Relaxed structures from a DFT study of Mo(CO)6 adsorbed on Mo(321) precovered with 10.8 O per nm²

They can include metastable forms and reference structures, such as a clean host or a free molecule. Learned potentials proposed many of the starting structures, and made any amorphous part.

A slab (C6Mo100O24), relaxed in rev-vdW-DF2 with the first 45 atoms held:
130
Lattice="13.6343 0 0 -5.9991 12.2436 0 0 0 27.5" pbc="T T F"
Mo 0 0 6
Mo 2.363 1.36 6
Mo 4.727 2.721 6
Mo 7.09 4.081 6
Mo 9.453 5.442 6
Mo -1.818 6.802 6
Mo 0.545 8.162 6
Mo 2.909 9.523 6
Mo 5.272 10.883 6
Mo 9.271 0.291 6.841
Mo 11.635 1.652 6.841
Mo 0.364 3.012 6.841
Mo 2.727 4.373 6.841
Mo 5.09 5.733 6.841
Mo 7.453 7.093 6.841
Mo -3.818 8.454 6.841
Mo -1.454 9.814 6.841
Mo 0.909 11.175 6.841
Mo 4.908 0.583 7.683
Mo 7.272 1.943 7.683
Mo 9.635 3.304 7.683
Mo -1.636 4.664 7.683
Mo 0.727 6.025 7.683
Mo 3.09 7.385 7.683
Mo 5.454 8.745 7.683
Mo 7.817 10.106 7.683
Mo -3.454 11.466 7.683
Mo 0.545 0.875 8.525
Mo 2.909 2.235 8.525
Mo 5.272 3.595 8.525
Mo 7.635 4.956 8.525
Mo 9.998 6.316 8.525
Mo -1.272 7.677 8.525
Mo 1.091 9.037 8.525
Mo 3.454 10.397 8.525
Mo 5.817 11.758 8.525
Mo 9.817 1.166 9.366
Mo 12.18 2.526 9.366
Mo 0.909 3.887 9.366
Mo 3.272 5.247 9.366
Mo 5.636 6.608 9.366
Mo 7.999 7.968 9.366
Mo -3.272 9.328 9.366
Mo -0.909 10.689 9.366
Mo 1.454 12.049 9.366
Mo 7.803 2.797 10.146
Mo 3.072 0.087 10.247
Mo 5.437 1.447 10.178
Mo 10.183 4.183 10.174
Mo -1.082 5.532 10.174
Mo 1.328 6.927 10.189
Mo 3.68 8.296 10.246
Mo 6.011 9.631 10.279
Mo -5.27 10.979 10.27
Mo 3.465 3.118 11.014
Mo 5.828 4.501 11.04
Mo 8.194 5.835 10.997
Mo -0.685 8.578 11.026
Mo 1.699 9.943 11.029
Mo 12.413 0.411 11.063
Mo 1.116 1.778 11.063
Mo -3.05 7.208 11.064
Mo 4.049 11.296 11.086
Mo 10.392 2.067 11.826
Mo -0.866 3.459 11.906
Mo 1.468 4.817 11.891
Mo 3.878 6.149 11.942
Mo 8.621 8.835 11.932
Mo -0.359 11.555 11.898
Mo 7.981 0.69 11.951
Mo 6.24 7.481 11.967
Mo -2.71 10.181 11.958
Mo 6.006 2.353 12.649
Mo 8.404 3.633 12.615
Mo -0.456 6.45 12.617
Mo 10.786 5.053 12.694
Mo 3.737 1.008 12.771
Mo 1.891 7.891 12.784
Mo 6.699 10.578 12.942
Mo 4.298 9.246 12.995
Mo -4.611 11.937 12.982
Mo 3.958 3.956 13.438
Mo 10.542 0.035 13.527
Mo 12.909 1.359 13.537
Mo 1.703 2.7 13.548
Mo 8.844 6.558 13.529
Mo -0.075 9.428 13.453
Mo 2.176 10.863 13.533
Mo 6.469 5.138 13.589
Mo -2.357 7.836 13.634
Mo 10.742 2.867 14.274
O 5.619 3.484 14.328
O 1.033 1.091 14.443
C 9.282 4.471 14.443
Mo 6.684 7.943 14.426
Mo -4.586 9.372 14.43
O 3.881 10.618 14.449
Mo -2.26 10.901 14.44
O 6.248 11.958 14.444
Mo 1.769 5.555 14.455
Mo 4.206 6.745 14.456
Mo 6.012 0.118 14.565
Mo 8.198 1.661 14.629
Mo -0.609 4.273 14.57
C -1.184 6.287 14.643
O 8 3.937 14.699
O 4.045 0.621 14.77
O 2.329 7.437 14.77
O 7.152 9.798 14.791
O 4.82 8.522 14.913
O -4.124 11.243 14.919
O -0.419 10.489 15.147
O 9.996 1.216 15.182
O -1.157 2.448 15.205
O 1.239 3.758 15.216
O 3.532 4.996 15.164
O 5.971 6.248 15.248
O -2.729 9.115 15.198
O 1.831 11.885 15.188
O -0.006 6.095 15.421
C 8.78 7.366 15.385
O 6.597 1.686 15.597
Mo 10.614 5.51 15.725
O 8.645 8.119 16.37
C -1.919 4.377 16.96
C -2.439 6.994 17.039
C 9.178 4.999 17.099
O -1.403 3.792 17.818
O -2.106 7.745 17.837
O 8.422 4.687 17.904

A slab (C6Mo100O24), relaxed in rev-vdW-DF2 with the first 45 atoms held:
130
Lattice="13.6343 0 0 -5.9991 12.2436 0 0 0 27.5" pbc="T T F"
Mo 0 0 6
Mo 2.363 1.36 6
Mo 4.727 2.721 6
Mo 7.09 4.081 6
Mo 9.453 5.442 6
Mo -1.818 6.802 6
Mo 0.545 8.162 6
Mo 2.909 9.523 6
Mo 5.272 10.883 6
Mo 9.271 0.291 6.841
Mo 11.635 1.652 6.841
Mo 0.364 3.012 6.841
Mo 2.727 4.373 6.841
Mo 5.09 5.733 6.841
Mo 7.453 7.093 6.841
Mo -3.818 8.454 6.841
Mo -1.454 9.814 6.841
Mo 0.909 11.175 6.841
Mo 4.908 0.583 7.683
Mo 7.272 1.943 7.683
Mo 9.635 3.304 7.683
Mo -1.636 4.664 7.683
Mo 0.727 6.025 7.683
Mo 3.09 7.385 7.683
Mo 5.454 8.745 7.683
Mo 7.817 10.106 7.683
Mo -3.454 11.466 7.683
Mo 0.545 0.875 8.525
Mo 2.909 2.235 8.525
Mo 5.272 3.595 8.525
Mo 7.635 4.956 8.525
Mo 9.998 6.316 8.525
Mo -1.272 7.677 8.525
Mo 1.091 9.037 8.525
Mo 3.454 10.397 8.525
Mo 5.817 11.758 8.525
Mo 9.817 1.166 9.366
Mo 12.18 2.526 9.366
Mo 0.909 3.887 9.366
Mo 3.272 5.247 9.366
Mo 5.636 6.608 9.366
Mo 7.999 7.968 9.366
Mo -3.272 9.328 9.366
Mo -0.909 10.689 9.366
Mo 1.454 12.049 9.366
Mo 3.101 0.117 10.217
Mo 5.465 1.476 10.209
Mo 7.832 2.825 10.195
Mo 10.198 4.186 10.21
Mo -1.072 5.553 10.212
Mo 1.282 6.919 10.215
Mo 3.648 8.272 10.196
Mo 6.017 9.634 10.212
Mo -5.251 10.981 10.215
Mo 12.417 0.41 11.039
Mo 1.14 1.776 11.042
Mo 3.502 3.157 11.045
Mo 5.862 4.497 11.023
Mo -0.682 8.592 11.049
Mo 1.675 9.948 11.032
Mo 8.233 5.854 11.056
Mo -3.043 7.212 11.052
Mo 4.047 11.3 11.054
Mo 8.035 0.678 11.916
Mo 10.386 2.05 11.905
Mo -0.875 3.387 11.938
Mo 3.834 6.137 11.895
Mo 6.219 7.489 11.916
Mo 8.581 8.832 11.934
Mo -2.705 10.205 11.948
Mo -0.361 11.584 11.932
Mo 1.473 4.768 11.95
Mo 6.06 2.421 12.746
Mo 3.694 1.079 12.776
Mo 8.444 3.772 12.752
Mo 10.839 5.093 12.764
Mo -0.484 6.495 12.774
Mo 1.872 7.868 12.761
Mo 4.249 9.212 12.756
Mo 6.665 10.54 12.764
Mo -4.664 11.944 12.775
Mo 12.988 1.258 13.533
Mo 1.75 2.632 13.491
Mo 4.108 4.059 13.518
Mo 6.384 5.307 13.504
Mo -2.457 8.046 13.512
Mo -0.057 9.469 13.505
Mo 2.184 10.789 13.529
Mo 4.709 12.074 13.525
Mo 8.88 6.661 13.582
Mo 8.411 1.458 14.302
Mo 10.787 2.687 14.311
Mo 4.216 6.935 14.291
Mo 6.631 8.156 14.31
O 8.123 4.946 14.414
O 3.941 10.406 14.408
Mo -2.372 10.966 14.437
Mo 5.984 0.097 14.452
Mo -0.501 4.142 14.457
Mo 1.775 5.516 14.478
Mo 8.945 9.553 14.455
O 6.515 2.008 14.733
O 2.313 7.435 14.746
O 4.063 0.649 14.769
O 11.195 4.593 14.751
O -0.146 6.096 14.769
O 7.026 10.059 14.752
O -4.286 11.489 14.772
O 5.937 6.497 15.147
O 10.153 1.022 15.151
O -0.989 2.328 15.207
O 1.323 3.66 15.161
O 3.588 5.079 15.166
O -2.848 9.132 15.167
O -0.565 10.512 15.168
O 1.75 11.909 15.199
O 8.453 7.796 15.252
O 5.007 8.918 16.868
O 1.468 6.022 17.347
C 4.185 8.728 17.654
O 0.773 10.572 17.947
C 1.937 6.878 17.963
C 1.498 9.771 18.331
Mo 2.788 8.348 19.103
C 4.061 6.944 19.901
O 4.773 6.158 20.343
C 3.657 9.803 20.284
C 1.427 7.952 20.602
O 4.146 10.606 20.942
O 0.675 7.728 21.442

A slab (C6Mo100O24), relaxed in rev-vdW-DF2 with the first 45 atoms held:
130
Lattice="13.6343 0 0 -5.9991 12.2436 0 0 0 27.5" pbc="T T F"
Mo 0 0 6
Mo 2.363 1.36 6
Mo 4.727 2.721 6
Mo 7.09 4.081 6
Mo 9.453 5.442 6
Mo -1.818 6.802 6
Mo 0.545 8.162 6
Mo 2.909 9.523 6
Mo 5.272 10.883 6
Mo 9.271 0.291 6.841
Mo 11.635 1.652 6.841
Mo 0.364 3.012 6.841
Mo 2.727 4.373 6.841
Mo 5.09 5.733 6.841
Mo 7.453 7.093 6.841
Mo -3.818 8.454 6.841
Mo -1.454 9.814 6.841
Mo 0.909 11.175 6.841
Mo 4.908 0.583 7.683
Mo 7.272 1.943 7.683
Mo 9.635 3.304 7.683
Mo -1.636 4.664 7.683
Mo 0.727 6.025 7.683
Mo 3.09 7.385 7.683
Mo 5.454 8.745 7.683
Mo 7.817 10.106 7.683
Mo -3.454 11.466 7.683
Mo 0.545 0.875 8.525
Mo 2.909 2.235 8.525
Mo 5.272 3.595 8.525
Mo 7.635 4.956 8.525
Mo 9.998 6.316 8.525
Mo -1.272 7.677 8.525
Mo 1.091 9.037 8.525
Mo 3.454 10.397 8.525
Mo 5.817 11.758 8.525
Mo 9.817 1.166 9.366
Mo 12.18 2.526 9.366
Mo 0.909 3.887 9.366
Mo 3.272 5.247 9.366
Mo 5.636 6.608 9.366
Mo 7.999 7.968 9.366
Mo -3.272 9.328 9.366
Mo -0.909 10.689 9.366
Mo 1.454 12.049 9.366
Mo 3.097 0.109 10.234
Mo 5.466 1.464 10.23
Mo 10.181 4.179 10.211
Mo -1.114 5.522 10.188
Mo 1.286 6.902 10.187
Mo 3.652 8.27 10.159
Mo 6.05 9.646 10.204
Mo 7.805 2.813 10.253
Mo -5.256 11.005 10.258
Mo 3.51 3.139 11.045
Mo 8.211 5.843 11.03
Mo -3.077 7.209 11.019
Mo -0.689 8.552 10.983
Mo 4.022 11.293 11.031
Mo 12.4 0.405 11.055
Mo 1.149 1.775 11.06
Mo 5.847 4.5 11.065
Mo 1.667 9.923 11.094
Mo 10.373 2.043 11.934
Mo -0.875 3.415 11.913
Mo 1.481 4.797 11.87
Mo 3.872 6.15 11.9
Mo 6.209 7.532 11.894
Mo -2.667 10.21 11.891
Mo -0.307 11.558 11.92
Mo 7.971 0.668 11.954
Mo 8.601 8.864 11.954
Mo -0.51 6.43 12.616
Mo 4.262 9.135 12.641
Mo 1.924 7.741 12.689
Mo 3.784 1.048 12.771
Mo 8.446 3.747 12.751
Mo 10.739 5.116 12.867
Mo 6.609 10.591 12.909
Mo -4.575 11.921 12.939
Mo 6.027 2.45 12.984
Mo 12.97 1.274 13.525
Mo 1.749 2.69 13.519
Mo 3.939 4.1 13.502
Mo 6.456 5.4 13.546
Mo 8.693 6.681 13.487
Mo -2.417 8.049 13.461
Mo 4.511 12.093 13.473
Mo -0.084 9.281 13.595
Mo 2.343 10.574 13.683
O 1.085 1.093 14.422
Mo 8.349 1.344 14.432
O 5.66 3.832 14.434
Mo -0.555 4.082 14.373
O -3.187 6.515 14.368
C 0.442 7.336 14.425
Mo 6.479 8.144 14.417
Mo -2.272 10.845 14.36
O 6.198 11.937 14.426
Mo 0.029 12.152 14.428
Mo 10.703 2.659 14.453
Mo 1.727 5.606 14.469
Mo 8.942 9.436 14.473
Mo 4.083 7.018 14.601
O 4.111 0.517 14.704
O 8.789 3.256 14.741
C 3.617 9.064 14.701
O 11.239 4.469 14.844
O 6.53 1.768 14.936
O -0.298 6.17 14.852
O 7.129 9.912 14.895
O -4.159 11.236 14.9
O 10.114 0.926 15.212
O -1.122 2.348 15.224
O 1.221 3.789 15.209
O 3.485 5.149 15.17
O 5.905 6.422 15.229
O 8.288 7.693 15.219
O -2.886 9.075 15.169
O 1.852 11.836 15.233
C -0.291 10.182 15.359
O 4.744 8.795 15.493
Mo 1.77 8.302 15.746
O -0.505 10.894 16.36
C 2.872 7.196 17.008
C 0.317 7.751 17.091
C 2.162 9.826 17.087
O 3.396 6.599 17.854
O -0.453 7.427 17.877
O 2.397 10.6 17.898

A slab (C6Mo100O24), relaxed in rev-vdW-DF2 with the first 45 atoms held:
130
Lattice="13.6343 0 0 -5.9991 12.2436 0 0 0 27.5" pbc="T T F"
Mo 0 0 6
Mo 2.363 1.36 6
Mo 4.727 2.721 6
Mo 7.09 4.081 6
Mo 9.453 5.442 6
Mo -1.818 6.802 6
Mo 0.545 8.162 6
Mo 2.909 9.523 6
Mo 5.272 10.883 6
Mo 9.271 0.291 6.841
Mo 11.635 1.652 6.841
Mo 0.364 3.012 6.841
Mo 2.727 4.373 6.841
Mo 5.09 5.733 6.841
Mo 7.453 7.093 6.841
Mo -3.818 8.454 6.841
Mo -1.454 9.814 6.841
Mo 0.909 11.175 6.841
Mo 4.908 0.583 7.683
Mo 7.272 1.943 7.683
Mo 9.635 3.304 7.683
Mo -1.636 4.664 7.683
Mo 0.727 6.025 7.683
Mo 3.09 7.385 7.683
Mo 5.454 8.745 7.683
Mo 7.817 10.106 7.683
Mo -3.454 11.466 7.683
Mo 0.545 0.875 8.525
Mo 2.909 2.235 8.525
Mo 5.272 3.595 8.525
Mo 7.635 4.956 8.525
Mo 9.998 6.316 8.525
Mo -1.272 7.677 8.525
Mo 1.091 9.037 8.525
Mo 3.454 10.397 8.525
Mo 5.817 11.758 8.525
Mo 9.817 1.166 9.366
Mo 12.18 2.526 9.366
Mo 0.909 3.887 9.366
Mo 3.272 5.247 9.366
Mo 5.636 6.608 9.366
Mo 7.999 7.968 9.366
Mo -3.272 9.328 9.366
Mo -0.909 10.689 9.366
Mo 1.454 12.049 9.366
Mo 3.124 0.124 10.223
Mo 10.169 4.184 10.217
Mo -1.118 5.527 10.201
Mo 1.273 6.901 10.188
Mo 3.64 8.258 10.174
Mo 6.037 9.627 10.161
Mo -5.242 11.008 10.201
Mo 5.46 1.466 10.265
Mo 7.814 2.812 10.258
Mo 12.407 0.404 11.041
Mo 8.209 5.853 11.029
Mo -3.078 7.225 11.029
Mo -0.693 8.563 10.989
Mo 4.023 11.275 11.028
Mo 1.146 1.759 11.055
Mo 3.5 3.143 11.064
Mo 5.857 4.502 11.065
Mo 1.674 9.916 11.095
Mo -0.922 3.416 11.902
Mo 1.472 4.76 11.899
Mo 3.875 6.165 11.895
Mo 6.219 7.535 11.879
Mo 8.595 8.884 11.938
Mo -2.67 10.237 11.875
Mo -0.312 11.567 11.939
Mo 8.005 0.648 11.96
Mo 10.386 2.007 11.951
Mo -0.53 6.438 12.624
Mo 4.318 9.113 12.645
Mo 1.906 7.723 12.706
Mo 6.63 10.536 12.709
Mo 8.464 3.765 12.779
Mo -4.548 11.883 12.822
Mo 3.718 1.113 12.925
Mo 10.709 5.138 12.88
Mo 6.104 2.443 12.963
Mo 13.039 1.176 13.511
Mo 1.599 2.671 13.502
Mo 4.005 4.109 13.515
Mo 6.431 5.465 13.548
Mo 8.654 6.805 13.481
Mo -2.441 8.103 13.468
Mo 4.581 12.018 13.478
Mo -0.097 9.262 13.625
Mo 2.364 10.533 13.672
O 10.422 6.55 14.349
Mo 8.405 1.289 14.434
O 3.294 2.475 14.426
Mo 10.717 2.616 14.433
O 5.738 3.838 14.424
Mo -0.586 4.063 14.366
C 0.438 7.32 14.446
Mo -2.364 10.853 14.363
O 6.34 11.736 14.357
Mo 0.069 12.107 14.399
Mo 1.747 5.597 14.484
Mo 4.117 7.024 14.578
O 8.811 3.214 14.747
Mo 6.472 8.339 14.698
C 3.593 9.056 14.68
Mo 8.724 9.657 14.668
O 4.233 0.396 14.798
O 11.203 4.447 14.842
O -0.298 6.143 14.842
O -4.317 11.524 14.849
O 6.567 1.729 14.887
O -3.079 9.14 15.126
O 10.188 0.856 15.198
O -1.084 2.274 15.173
O 1.167 3.78 15.207
O 3.508 5.188 15.202
O 5.953 6.471 15.242
O 8.251 7.662 15.201
O 1.869 11.787 15.237
C -0.431 10.117 15.403
O 4.689 8.882 15.545
Mo 1.799 8.228 15.745
O 7.199 9.816 15.738
O -0.662 10.595 16.503
C 2.964 7.197 17.022
C 0.399 7.612 17.117
C 2.1 9.779 17.085
O 3.523 6.636 17.869
O -0.343 7.248 17.913
O 2.291 10.561 17.899

A slab (C6Mo100O24), relaxed in rev-vdW-DF2 with the first 45 atoms held:
130
Lattice="13.6343 0 0 -5.9991 12.2436 0 0 0 27.5" pbc="T T F"
Mo 0 0 6
Mo 2.363 1.36 6
Mo 4.727 2.721 6
Mo 7.09 4.081 6
Mo 9.453 5.442 6
Mo -1.818 6.802 6
Mo 0.545 8.162 6
Mo 2.909 9.523 6
Mo 5.272 10.883 6
Mo 9.271 0.291 6.841
Mo 11.635 1.652 6.841
Mo 0.364 3.012 6.841
Mo 2.727 4.373 6.841
Mo 5.09 5.733 6.841
Mo 7.453 7.093 6.841
Mo -3.818 8.454 6.841
Mo -1.454 9.814 6.841
Mo 0.909 11.175 6.841
Mo 4.908 0.583 7.683
Mo 7.272 1.943 7.683
Mo 9.635 3.304 7.683
Mo -1.636 4.664 7.683
Mo 0.727 6.025 7.683
Mo 3.09 7.385 7.683
Mo 5.454 8.745 7.683
Mo 7.817 10.106 7.683
Mo -3.454 11.466 7.683
Mo 0.545 0.875 8.525
Mo 2.909 2.235 8.525
Mo 5.272 3.595 8.525
Mo 7.635 4.956 8.525
Mo 9.998 6.316 8.525
Mo -1.272 7.677 8.525
Mo 1.091 9.037 8.525
Mo 3.454 10.397 8.525
Mo 5.817 11.758 8.525
Mo 9.817 1.166 9.366
Mo 12.18 2.526 9.366
Mo 0.909 3.887 9.366
Mo 3.272 5.247 9.366
Mo 5.636 6.608 9.366
Mo 7.999 7.968 9.366
Mo -3.272 9.328 9.366
Mo -0.909 10.689 9.366
Mo 1.454 12.049 9.366
Mo 3.102 0.118 10.217
Mo 5.465 1.476 10.21
Mo 7.832 2.825 10.195
Mo 10.199 4.185 10.21
Mo -1.071 5.552 10.213
Mo 1.282 6.92 10.215
Mo 3.647 8.272 10.196
Mo 6.018 9.635 10.212
Mo -5.251 10.982 10.216
Mo 12.417 0.409 11.039
Mo 1.14 1.776 11.046
Mo 3.502 3.157 11.047
Mo 5.862 4.497 11.023
Mo -0.682 8.593 11.05
Mo 1.675 9.949 11.032
Mo 8.233 5.855 11.054
Mo -3.043 7.212 11.05
Mo 4.047 11.299 11.052
Mo 8.036 0.677 11.912
Mo 10.389 2.051 11.906
Mo -0.875 3.385 11.94
Mo 1.474 4.767 11.95
Mo 3.835 6.138 11.896
Mo 6.218 7.489 11.916
Mo 8.582 8.832 11.934
Mo -2.705 10.205 11.949
Mo -0.36 11.584 11.934
Mo 6.061 2.421 12.746
Mo 3.693 1.08 12.777
Mo 8.446 3.772 12.752
Mo 10.839 5.095 12.763
Mo -0.486 6.498 12.775
Mo 1.871 7.87 12.757
Mo 4.249 9.212 12.755
Mo 6.665 10.539 12.767
Mo -4.664 11.942 12.776
Mo 12.987 1.257 13.538
Mo 1.752 2.63 13.496
Mo 4.109 4.057 13.519
Mo 6.381 5.306 13.501
Mo -2.457 8.047 13.512
Mo -0.057 9.469 13.51
Mo 2.185 10.788 13.53
Mo 4.711 12.075 13.523
Mo 8.883 6.659 13.576
Mo 8.416 1.45 14.29
Mo 10.787 2.694 14.324
Mo 4.214 6.945 14.297
Mo 6.632 8.15 14.308
O 8.117 4.944 14.415
O 3.944 10.407 14.406
Mo -2.373 10.966 14.438
Mo 5.984 0.098 14.452
Mo -0.5 4.14 14.455
Mo 1.78 5.519 14.459
Mo 8.943 9.55 14.457
O 6.526 2.008 14.731
O 11.203 4.603 14.742
O 2.306 7.434 14.74
O 4.062 0.649 14.769
O -0.133 6.089 14.776
O 7.022 10.051 14.758
O -4.288 11.486 14.772
O 10.16 1.012 15.141
O 5.935 6.493 15.148
O -0.982 2.327 15.21
O 1.325 3.673 15.165
O 3.584 5.093 15.162
O 8.455 7.787 15.248
O -2.849 9.131 15.167
O -0.565 10.518 15.172
O 1.749 11.914 15.199
O 9.391 3.417 16.811
O 4.755 3.031 16.986
C 8.537 3.725 17.527
C 5.597 3.471 17.631
O 6.793 7.221 17.928
C 6.894 6.115 18.222
Mo 7.08 4.166 18.89
C 7.27 2.26 19.63
O 7.378 1.194 20.047
C 8.534 4.798 20.198
C 5.639 4.555 20.313
O 9.348 5.143 20.934
O 4.838 4.764 21.11

A slab (C6Mo100O24), relaxed in rev-vdW-DF2 with the first 45 atoms held:
130
Lattice="13.6343 0 0 -5.9991 12.2436 0 0 0 30" pbc="T T F"
Mo 0 0 6
Mo 2.363 1.36 6
Mo 4.727 2.721 6
Mo 7.09 4.081 6
Mo 9.453 5.442 6
Mo -1.818 6.802 6
Mo 0.545 8.162 6
Mo 2.909 9.523 6
Mo 5.272 10.883 6
Mo 9.271 0.291 6.841
Mo 11.635 1.652 6.841
Mo 0.364 3.012 6.841
Mo 2.727 4.373 6.841
Mo 5.09 5.733 6.841
Mo 7.453 7.093 6.841
Mo -3.818 8.454 6.841
Mo -1.454 9.814 6.841
Mo 0.909 11.175 6.841
Mo 4.908 0.583 7.683
Mo 7.272 1.943 7.683
Mo 9.635 3.304 7.683
Mo -1.636 4.664 7.683
Mo 0.727 6.025 7.683
Mo 3.09 7.385 7.683
Mo 5.454 8.745 7.683
Mo 7.817 10.106 7.683
Mo -3.454 11.466 7.683
Mo 0.545 0.875 8.525
Mo 2.909 2.235 8.525
Mo 5.272 3.595 8.525
Mo 7.635 4.956 8.525
Mo 9.998 6.316 8.525
Mo -1.272 7.677 8.525
Mo 1.091 9.037 8.525
Mo 3.454 10.397 8.525
Mo 5.817 11.758 8.525
Mo 9.817 1.166 9.366
Mo 12.18 2.526 9.366
Mo 0.909 3.887 9.366
Mo 3.272 5.247 9.366
Mo 5.636 6.608 9.366
Mo 7.999 7.968 9.366
Mo -3.272 9.328 9.366
Mo -0.909 10.689 9.366
Mo 1.454 12.049 9.366
Mo 3.101 0.117 10.216
Mo 5.465 1.476 10.21
Mo 7.832 2.825 10.195
Mo 10.199 4.186 10.211
Mo -1.071 5.553 10.214
Mo 1.282 6.919 10.216
Mo 3.647 8.272 10.197
Mo 6.017 9.635 10.212
Mo -5.251 10.982 10.215
Mo 12.417 0.409 11.039
Mo 1.14 1.776 11.044
Mo 3.502 3.157 11.045
Mo 5.862 4.498 11.024
Mo 1.675 9.949 11.034
Mo 8.233 5.855 11.056
Mo -3.042 7.212 11.052
Mo -0.682 8.592 11.051
Mo 4.047 11.3 11.055
Mo 8.035 0.678 11.916
Mo 10.387 2.051 11.905
Mo -0.875 3.387 11.938
Mo 3.835 6.138 11.897
Mo 6.217 7.489 11.917
Mo 8.582 8.833 11.934
Mo -2.705 10.205 11.948
Mo -0.361 11.584 11.933
Mo 1.473 4.768 11.953
Mo 6.06 2.422 12.745
Mo 3.693 1.08 12.774
Mo 8.444 3.772 12.753
Mo 10.839 5.094 12.766
Mo -0.485 6.497 12.779
Mo 1.872 7.867 12.763
Mo 4.247 9.211 12.759
Mo 6.664 10.539 12.766
Mo -4.664 11.942 12.775
Mo 12.988 1.257 13.533
Mo 1.751 2.631 13.494
Mo 4.108 4.058 13.518
Mo 6.382 5.307 13.506
Mo -2.456 8.048 13.513
Mo -0.057 9.469 13.51
Mo 2.184 10.788 13.532
Mo 4.709 12.074 13.526
Mo 8.883 6.661 13.579
Mo 8.41 1.46 14.3
Mo 10.789 2.689 14.311
Mo 4.213 6.941 14.304
Mo 6.632 8.153 14.306
O 8.122 4.947 14.413
O 3.943 10.408 14.41
Mo -2.373 10.967 14.437
Mo 5.982 0.1 14.45
Mo -0.503 4.139 14.459
Mo 1.777 5.514 14.473
Mo 8.944 9.553 14.457
O 6.514 2.01 14.731
O 2.306 7.43 14.745
O 4.061 0.651 14.769
O 11.195 4.594 14.753
O -0.138 6.09 14.779
O 7.022 10.055 14.757
O -4.287 11.49 14.771
O 10.152 1.025 15.149
O -0.987 2.325 15.208
O 1.321 3.664 15.166
O 3.586 5.077 15.164
O 5.937 6.503 15.152
O 8.452 7.794 15.248
O -2.848 9.133 15.166
O -0.565 10.518 15.172
O 1.747 11.914 15.196
O 1.407 5.896 17.85
C 1.091 6.025 18.951
O -1.94 8.086 19.904
C -1.065 7.435 20.267
O -1.321 3.64 20.648
C -0.668 4.58 20.746
Mo 0.504 6.265 20.908
C 1.675 7.951 21.074
O 2.328 8.893 21.164
C 2.087 5.115 21.548
O 2.969 4.471 21.907
C -0.124 6.501 22.855
O -0.477 6.64 23.939
